Calculated properties

[r2SCAN] B₂FeLu [No. 62], (011) surface plane: work function = 2.6 eV
[r²SCAN+rVV10] BEr₂RhSi₂ [No. 70], (001) surface plane: work function = 2.5 eV
[r2SCAN] NiPd₅ [No. 129], (103) surface plane: work function = 4.8 eV
[r²SCAN+rVV10] L10 silver antimony telluride, (210) surface plane: work function = 4.6 eV